α-cristobalite SiO2(101) surface with 4.9 single silanol groups per nm², band of the antisymmetric Hf-Cl stretch of Cl bonded to Hf (mixed with the torsion of OH bonded to Si; one mode per cell) at the reacting site before the step O-HfCl3* + H → O-HfCl2* + HCl (earlier: HfCl4 binds at O-H and loses Cl as HCl), 1.6 nm² cell | r²SCAN+rVV10 | bond length averaged over the stretching bonds 2.366 Å | Cartesian IFC between the bonded atoms in the bond direction 12.0 eV/Å²